DFT results

Calculations on WIr4Bi (I4/mmm) with r²SCAN yield a shear modulus of 67 GPa and a Young's modulus of 166 GPa. With r²SCAN, we obtain for Ta12HgGa3SnC8 (P3m1) a shear modulus of 122 GPa and a Young's modulus of 309 GPa. With r²SCAN, we obtain for GaAl5O9 (P-3) a shear modulus of 152 GPa and a Young's modulus of 379 GPa. With r2SCAN+rVV10, we obtain for copper niobium molybdenum selenide (CuNbMo2Se6) (P2/m) a shear modulus of 39 GPa and a Young's modulus of 99 GPa. Calculations on Dy3NpO8 (I4/mmm) with r²SCAN yield a shear modulus of 83 GPa and a Young's modulus of 220 GPa. With r2SCAN+rVV10, we obtain for magnesium cadmium zinc sulfide (Mg2Cd5Zn2S9) (C2) a shear modulus of 20 GPa and a Young's modulus of 55 GPa. Calculations on GeSiB5 (P21/c) with r²SCAN yield a shear modulus of 144 GPa and a Young's modulus of 334 GPa. With r2SCAN+U, we obtain for La8Mg4Ga2Ge2O23 (P1) a shear modulus of 81 GPa and a Young's modulus of 206 GPa. Calculations on Al16P8I13Br11 (P1) with r²SCAN yield a shear modulus of 9 GPa and a Young's modulus of 22 GPa. Calculations on magnesium palladium antimonide (Mg5Pd4Sb4) (P-43m) with r²SCAN yield a shear modulus of 33 GPa and a Young's modulus of 89 GPa. With r2SCAN+rVV10, we obtain for barium gold carbide (BaAuC4) (P6/mmm) a shear modulus of 55 GPa and a Young's modulus of 140 GPa. With r²SCAN, we obtain for cobalt nickel germanide (Co2NiGe3) (Pnma) a shear modulus of 86 GPa and a Young's modulus of 216 GPa.